Simulation summary

Q: What does HSE06, with r2SCAN's spin-orbit correction give for stibnite Sb2S3?
A: The computed band gap in the photodiode is 1.76 eV.

Task: estimate the HSE06, with r2SCAN's spin-orbit correction result for In2Si2O7 [P41212] (wavelength: 248, thickness: 2000, diameter: 80, bias: 5, gap: HSE06, bands: semilocal).
Answer: computed band gap in the photodiode 4.70 eV